First-principles data

an O vacancy near the interface of HfO2 on Si(001), 2.6 Å into the amorphous HfO2 from interface 2, the lower (001) face of Si against HfO2, at a site bonded to 3 Hf by HISS (remark: one site in one model; one charge is only metastable; the glass itself may hold the carrier; the same calculation in HSE06 missed its lab check) → transition level above valence band of Si (+1/0) 1.86 eV
the gas-phase dissociation MoCl5(NHMe2)⁺ → MoCl5 + HNMe2⁺ by ωB97M-V//ωB97X-D3(BJ) (remark: not checked against measurements; far from the other functionals; a ground state's spin is unsure) → dissociation energy at 0 K 0.49 eV
hexafluorobutadiene adsorbed on bare Si(100), with buckled dimers (p(2×2)), coverage 0.85 per nm², intact by HSE06-D3//r²SCAN+rVV10 (remark: the same calculation in r2SCAN+rVV10 missed its lab check) → adsorption energy (negative if bound) -3.12 eV
appearance of Cl⁺ from gaseous TaHCl₄ under electron impact (co-products: TaHCl₃ + 2 e⁻) by B2GP-PLYP-D3(BJ)//ωB97X-D3(BJ) (remark: not checked against measurements) → thermochemical threshold energy at 0 K 16.94 eV
H at the Σ5 (310)[001] symmetric tilt grain boundary in bcc Mo, interstitial, 6.37 solute atoms per nm² by LAK + Landauer transport (remark: the same calculation in r2SCAN missed its lab check on pure metals' clean boundaries) → specific resistance added to the clean boundary's 0.145 fΩ m², specific resistance 0.848 fΩ m², mean electron reflection probability 50.1 %, Landauer conductance per area 0.5910 ×10¹⁵ S/m²
a Ga dangling bond (backed by two As and one O) near the interface of Al2O3 on Ga-terminated GaAs(001), 0.8 Å into the GaAs from interface 1, the upper cation-terminated (001) face of GaAs against Al2O3, total charge 0, reaction: Ga• + H2 → Ga-H + H by LC-ωPBE (remark: one path at one site in one model; the released atom ends up bonded, not free; not checked against measurements) → forward barrier 0.81 eV, reverse barrier 1.20 eV, reaction energy (final less initial state) -0.39 eV
amorphous In-Ga-Zn oxide (In:Ga:Zn = 5:1:6), O atom (bonded to 1 Ga and 2 Zn; 3.47 Å from the defect) at an O vacancy (charge 0; the missing O was bonded to 1 In and 3 Zn; nearest metals In at 1.5 Å, Zn at 1.8 Å, Zn at 1.9 Å, Zn at 2.6 Å and Zn at 3.0 Å) by LAK on r²SCAN geometries (remark: such values missed their lab check; a learned potential made the glass) → quadrupole coupling C_Q of ¹⁷O -3.01 MHz
Ta₂C (P3̄m1, no. 164), Si solute, element-rich limits at μi = μi(pure element) or where a vacancy formation energy reaches zero, other compounds neglected by r2SCAN (remark: not checked against measurements) → equilibrium activation energy of diffusion as an interstitial, from its most stable site (Ta-rich) 5.52 eV, equilibrium activation energy of diffusion as an interstitial, from its most stable site (C-rich) 5.49 eV
5-layer stack of MoS2 in AbA CaC BcB CaC AbA stacking, stacking listed bottom to top, anions in uppercase by r²SCAN+rVV10 (remark: not checked against measurements) → calculated band gap 1.08 eV
SiHOC(CF₃)(CHC(CF₃)(O))_ad → hfac_ad + SiH_ad at the iridium (211) surface, hfac: hexafluoroacetylacetonate by RPBE//rev-vdW-DF2 → activation barrier from the adsorbed reactant 0.47 eV
(100) surface of HfF₄, reaction Hf* + 4 F* + C2H6(g) → Hf vacancy + HfF3(C2H5)(g) + HF(g) at a top Hf atom (originally bonded to 6 F), 1.52 nm² slab cell by ωB97M-V//r²SCAN+rVV10 (remark: r2SCAN+rVV10 missed its lab check on which materials etch) → overall reaction energy per atom removed 5.98 eV
RuAl(110) (clean surface), C atom (bonded to O and Co, and to 2 Ru and Al of the surface; one of 2 alike) of intact adsorbed Co(CO)3(NO), surface coverage 1.00 nm⁻² by r²SCAN ΔSCF on r²SCAN+rVV10 geometries (remark: its lab check passed, but had no case like this; at best metastable, as a reacted form is lower) → core-level C 1s binding energy (from the Fermi level, calibrated to one measured line) 285.31 eV
CoAl (Pm-3m), free-standing 2.96 nm thick (100) film, 21 atomic layers, both faces Al-terminated, 300 K, current along [011] by RPBE on rescaled PBEsol geometries (remark: not checked against measurements) → ballistic conductance per width (Fermi level shifted by -0.2 eV) 15.2 G₀/nm, ballistic conductance per width (Fermi level shifted by -0.1 eV) 15.7 G₀/nm, ballistic conductance per width (Fermi level shifted by +0.1 eV) 22.0 G₀/nm, ballistic conductance per width (Fermi level shifted by +0.2 eV) 31.9 G₀/nm
dissociation of MoO(NH₂)⁺ into MoO and NH₂⁺ in the gas phase by ωB97M-V//ωB97X-D3(BJ) (remark: not checked against measurements) → dissociation energy at 0 K 7.58 eV
H atom transfer from adsorbed Ta(C₂H₅)Br₄ to the Al-terminated Al₃Ta(110) surface, leaving Ta(C₂H₄)Br₄* by r²SCAN+rVV10//rev-vdW-DF2 (remark: the same calculation in rev-vdW-DF2 missed its lab check; the barrier may be too low, as DFT didn't follow the whole path) → activation barrier from the adsorbed reactant 0.77 eV
amorphous In-Ga-Zn-O (In:Ga:Zn = 1:1:4), In atom (bonded to 6 O; 3.30 Å from the defect) at interstitial H (charge +1; as a hydroxyl; nearest metals Zn at 2.5 Å, In at 2.6 Å, Ga at 2.7 Å, In at 2.8 Å and Zn at 2.9 Å) by LAK on r²SCAN geometries (remark: such values missed their lab check, which had only other elements; a learned potential made the glass; the sign means little, as η is near 1) → quadrupole coupling C_Q of ¹¹⁵In 108 MHz